a single W adatom on two layers of pseudomorphic Ir on Ru(0001) was studied in r²SCAN+rVV10 (remark: this method missed its lab check on metal adatoms; the program warned about an electronic state; the added element's arrangement is assumed), where its E$_{ad}$, free-atom reference (negative for exothermic adsorption) equals -7.163 eV.
an isolated Ta adatom on strained Rh(111) (in-plane ε$_{xx}$ = ε$_{yy}$ = −3%) was studied in RPBE (remark: the same calculation in r2SCAN+rVV10 missed its lab check on metal adatoms), where its E$_{ad}$, free-atom reference (negative for exothermic adsorption) equals -7.042 eV.
a single P adatom on one-layer WS$_{2}$ was studied in rev-vdW-DF2 (remark: not checked against measurements), where its E$_{ad}$, free-atom reference (negative for exothermic adsorption) equals -0.724 eV.
Within RPBE, a lone Ni atom adsorbed on Mo(110) with both in-plane lattice constants expanded by 1.5% (remark: the same calculation in r2SCAN+rVV10 missed its lab check on metal adatoms) is found to have an E$_{ad}$, free-atom reference (negative for exothermic adsorption) of -4.104 eV.
a single Mo adatom on Al(111) with Pb in a quarter of its top layer was studied in r²SCAN+rVV10 (remark: this method missed its lab check on metal adatoms; the adatom is metastable, as it's lower once it enters or rearranges the surface; functionals disagree on its spin; the added element's arrangement is assumed), where its E$_{ad}$, free-atom reference (negative for exothermic adsorption) equals -3.464 eV.
a single N adatom on Ag(100) was studied in r²SCAN+rVV10 (remark: not checked against measurements), where its E$_{ad}$, free-atom reference (negative for exothermic adsorption) equals -2.531 eV.
a single magnesium atom on the (111) face of platinum was studied in RPBE (remark: the same calculation in r2SCAN+rVV10 missed its lab check on metal adatoms), where its E$_{ad}$, free-atom reference (negative for exothermic adsorption) equals -2.661 eV.